Simulation summary

With rev-vdW-DF2, we obtain for AlClF(ads) → AlCl(ads) + F(ads) on Al-terminated Al3Ta(110) (remark: this method missed its lab check) an activation barrier from the adsorbed reactant of 0.66 eV.